Y9Rh4Pd23 (space group P4/mmm)
functional: r2SCAN
net spin moment: 0.00 μB per atom

AgZnSiO2(BO3) (space group I-4)
functional: r2SCAN
net spin moment: 0.00 μB per atom

anatase HfO2 (space group I41/amd)
functional: r2SCAN
net spin moment: 0.00 μB per atom

InRe3N6 (space group P6322)
functional: r²SCANh
net spin moment: 0.00 μB per atom

ordered TlGaSe1.5S0.5 (space group Aea2)
functional: r2SCAN
net spin moment: 0.00 μB per atom

ferric oxide (space group C2/m)
functional: r²SCAN+U
net spin moment: 0.50 μB per atom
expt.: Fe2O3 (γ): saturation moment per atom = 0.46 μB

Ca7BeMn8Te8O48 (space group P3)
functional: HSE06
remark: the magnetic order is undecided
net spin moment: 0.00 μB per atom

Ca9Sc2O12 (space group P-3m1)
functional: HSE06
net spin moment: 0.00 μB per atom

bismuth telluride (space group P-3c1)
functional: optB88-vdW
net spin moment: 0.00 μB per atom

Tl2Ga2SiSe6 (space group I4/mcm)
functional: r²SCAN+rVV10
net spin moment: 0.00 μB per atom

Ta3Se7 (space group Pmmn)
functional: r²SCAN+rVV10
net spin moment: 0.00 μB per atom

La2Pt6Ga (space group C2/m)
functional: r2SCAN
net spin moment: 0.00 μB per atom

MgIn9 (space group P-6m2)
functional: r²SCAN+rVV10
net spin moment: 0.00 μB per atom

LiAlC (space group P4/nmm)
functional: r2SCAN
net spin moment: 0.00 μB per atom

Co2TiO3(TeO3) (space group P-3)
functional: r²SCAN+U+rVV10
net spin moment: 0.00 μB per atom

InGa3Sb3As (space group R3m)
functional: r²SCAN+rVV10
net spin moment: 0.00 μB per atom